Simulation summary

With r2SCAN, we obtain for TiInCuTe3 (No. 11) a density ρ of 6.25 g cm⁻³, a cohesive energy E_c of 3.46 eV per atom and a DOS at E_F of 0.10 per eV per atom.
Calculations on β-ZrSi with r2SCAN yield a density ρ of 5.62 g cm⁻³, an energy relative to competing phases of -103 meV/atom, a cohesive energy E_c of 6.16 eV per atom and a DOS at E_F of 0.24 per eV per atom. Measurements on ZrSi (phase not stated) find a density of 5.654 g/cm³ (X-ray).
With r2SCAN, we obtain for GaTi3C (No. 63) a density ρ of 5.33 g cm⁻³, an energy relative to competing phases of -41 meV/atom, a cohesive energy E_c of 5.66 eV per atom and a DOS at E_F of 0.63 per eV per atom.
Calculations on Y3Pa4C10 (I4/mmm) with r2SCAN yield a density ρ of 8.33 g cm⁻³, an energy relative to competing phases of 40 meV/atom, a cohesive energy E_c of 7.16 eV per atom and a DOS at E_F of 0.29 per eV per atom.
Calculations on CrTiB3 (No. 63) with r2SCAN yield a density ρ of 5.14 g cm⁻³, an energy relative to competing phases of 48 meV/atom, a cohesive energy E_c of 6.14 eV per atom and a DOS at E_F of 0.46 per eV per atom.
Calculations on W5V3Ti2Sc2B8C4 (No. 38) with PBEsol yield a density ρ of 9.39 g cm⁻³, an energy relative to competing phases of 26 meV/atom and a DOS at E_F of 0.43 per eV per atom.
With r2SCAN, we obtain for MoNb3B8 (No. 191) a density ρ of 7.01 g cm⁻³, an energy relative to competing phases of 62 meV/atom, a cohesive energy E_c of 6.84 eV per atom and a DOS at E_F of 0.39 per eV per atom.
With r2SCAN, we obtain for Ta3C2 (No. 166) a density ρ of 14.77 g cm⁻³, an energy relative to competing phases of 1 meV/atom, a cohesive energy E_c of 8.53 eV per atom and a DOS at E_F of 0.25 per eV per atom.
Calculations on Li4TeO5 (No. 87) with r2SCAN yield a density ρ of 4.25 g cm⁻³, an energy relative to competing phases of 23 meV/atom and a cohesive energy E_c of 4.16 eV per atom.
Calculations on SnIn2Pt3 (No. 191) with r2SCAN yield a density ρ of 12.53 g cm⁻³, an energy relative to competing phases of 149 meV/atom, a cohesive energy E_c of 4.67 eV per atom and a DOS at E_F of 0.44 per eV per atom.
Calculations on Ta5N8F (C2/m) with r2SCAN yield a density ρ of 9.30 g cm⁻³, an energy relative to competing phases of 15 meV/atom and a cohesive energy E_c of 7.09 eV per atom.
With r2SCAN, we obtain for V2ReCo (P4/mmm) a density ρ of 11.09 g cm⁻³, an energy relative to competing phases of 32 meV/atom, a cohesive energy E_c of 5.67 eV per atom and a DOS at E_F of 0.47 per eV per atom.
With r2SCAN, we obtain for X2-Y2SiO5 a density ρ of 4.43 g cm⁻³, an energy relative to competing phases of -36 meV/atom and a cohesive energy E_c of 7.04 eV per atom. When Y2SiO5 (C2/c) is measured, the density is 4.44 g/cm³ (single crystal, X-ray density, X-ray diffraction).
With r2SCAN, we obtain for InZnMgBiO6 (No. 146) a density ρ of 7.15 g cm⁻³, an energy relative to competing phases of 15 meV/atom and a cohesive energy E_c of 4.20 eV per atom.
Calculations on AlNiHf6Sb (No. 190) with r2SCAN yield a density ρ of 11.82 g cm⁻³, an energy relative to competing phases of 6 meV/atom, a cohesive energy E_c of 5.89 eV per atom and a DOS at E_F of 0.56 per eV per atom.
Calculations on Ta6CN2 (P-31m) with r2SCAN+rVV10 yield a density ρ of 15.49 g cm⁻³, an energy relative to competing phases of 71 meV/atom, a cohesive energy E_c of 8.38 eV per atom and a DOS at E_F of 0.40 per eV per atom.
With PBEsol, we obtain for Hf2BiYO8 (No. 2) a density ρ of 8.55 g cm⁻³ and an energy relative to competing phases of 33 meV/atom.
Calculations on ordered Ga0.25Al0.75N (No. 215) with r2SCAN yield a density ρ of 4.03 g cm⁻³, an energy relative to competing phases of 20 meV/atom and a cohesive energy E_c of 5.46 eV per atom.
Calculations on Hf2ScBiO8 (No. 3) with PBEsol yield a density ρ of 8.31 g cm⁻³ and an energy relative to competing phases of 44 meV/atom.
Calculations on MoTi2B2 (No. 127) with r2SCAN yield a density ρ of 6.19 g cm⁻³, an energy relative to competing phases of 21 meV/atom, a cohesive energy E_c of 6.19 eV per atom and a DOS at E_F of 0.47 per eV per atom.
Calculations on AlIr4TaLi2 (No. 123) with r2SCAN yield a density ρ of 15.25 g cm⁻³, an energy relative to competing phases of 16 meV/atom, a cohesive energy E_c of 6.08 eV per atom and a DOS at E_F of 0.29 per eV per atom.
With r2SCAN, we obtain for Zn5Si2O10 (No. 138) a density ρ of 4.33 g cm⁻³, an energy relative to competing phases of 111 meV/atom and a cohesive energy E_c of 4.60 eV per atom.
With r2SCAN, we obtain for ZrLa2O5 (No. 62) a density ρ of 5.95 g cm⁻³, an energy relative to competing phases of 20 meV/atom and a cohesive energy E_c of 7.21 eV per atom.
Calculations on Zn8TeSe2S5 (No. 5) with r2SCAN yield a density ρ of 4.72 g cm⁻³, an energy relative to competing phases of 21 meV/atom and a cohesive energy E_c of 2.99 eV per atom.